DFT results

DFT (PBEsol) gives the band of the symmetric C-H stretch of CH3 bonded to Si (one mode per cell) at the reacting site after the step SiMe3* → SiMe2* + Me* (earlier: SiMe3(NMe2) dissociates at its bond to NMe2) on bare Ru(0001) (1.0 nm² cell) (remark: the product may have lower forms) an average length of the stretching bonds of 1.104 Å.
ωB97X-D3(BJ) predicts that the gas-phase ligand exchange Ta((CH3)3CN)(N(CH3)2)3 + SiH2Cl2 → TaH((CH3)3CN)(N(CH3)2)2 + SiHCl2N(CH3)2 has a ΔS‡(298 K, 1 bar) relative to separated reactants on the singlet surface of -192.9 J/(mol K) and a zero-point vibrational energy contribution to the enthalpy of activation from separated reactants along the singlet path of 5.7 kJ mol⁻¹.
HSE06 hybrid DFT predicts that V_O defect in the interface region of Al2O3 on In0.5Ga0.5As(110) (3.3 Å into the amorphous Al2O3 from interface 2, the lower (110) face of In0.5Ga0.5As against Al2O3, at a site bonded to 3 Al) (remark: one site in one model) has a net magnetic moment (spin only) in charge state 0 of 0.00 μB and a minimum Al–Al distance across the vacancy (q = 0) of 2.74 Å.
DFT-LDA gives wurtzite GaN with 4.17% Li and 8.33% Si on the cation sublattice (stress-free, one quasi-random Ga42Si4Li2N48 cell, lowest unconstrained path found for polarization reversal in 48 formula units) (remark: not checked against measurements) a transition-state energy for polarization switching, relative to the initial polar state of 109.9 meV per formula unit.
HSE06 hybrid DFT gives F on N's site next to P on N's site in wurtzite GaN (space group P63mc) (charge +1, spin 1/2, about C1 symmetry, nucleus: Ga with 4 N at 1.94 to 1.95 Å, 3.14 Å from the atom with the most spin) (remark: this charge is never the stable one) an e²qQ/h for ⁶⁹Ga of 5.01 MHz, an asymmetry parameter η of 0.72, a spin density integrated over the atom's Voronoi cell of 0.008 electrons, a l = 0 projected spin population in the atom's PAW sphere of 0.003 electrons, an atomic p spin population ρp (PAW sphere) of 0.004 electrons and a d-projected spin magnetization within the atom's PAW sphere of 0.002 electrons.
r²SCAN on r²SCAN+rVV10 geometries predicts that a free-standing (001) film of 6 cation layers cut from monoclinic (P21/c) ZrO2 (2×1 cell, bare, doped with 1 Si for Zr per 54 Å² cell, dopants in the middle layers) (remark: not checked against measurements; the doped film is only metastable) has a reaction energy for Si doping from alpha-cristobalite, expelling monoclinic-phase ZrO2 of 1.260 eV per Si and an absolute difference in vacuum-level step between the doped and undoped films of 0.01 eV.
r2SCAN meta-GGA gives an O atom (bonded to 3 In; 2.86 Å from the defect) at an O vacancy holding two H (charge 0; as two H on metals; the missing O was bonded to 2 In and 2 Zn; nearest metals Zn at 1.9 Å, In at 2.4 Å, Zn at 2.6 Å, In at 2.8 Å and Zn at 3.0 Å) in amorphous In-Zn-O with In:Zn = 1:2 (remark: such values missed their lab check; a learned potential made the glass) a nuclear quadrupole coupling constant C_Q of ¹⁷O of 4.98 MHz and an electric field gradient asymmetry parameter of 0.24.
PBEsol (partly with r²SCAN force constants) + T-matrix and Boltzmann transport predicts that Mn on Hf's site in monoclinic HfO2 (space group P21/c) (charge -2, 5 unpaired electrons, no free-carrier scattering, 1e20 defects/cm³, 300 K, relaxation-time approximation) (remark: the same calculation in r2SCAN missed its lab check on dopants that give free carriers; the defect's scattering is probably a little low; leaves out scattering by the defect's spin or reorientation; the host's anharmonic force constants fit less well than usual) has a phonon frequency at 50% cumulative lattice thermal conductivity of 2.1 THz and a MFP at the 50% point of the phonon thermal conductivity accumulation function of 38 nm.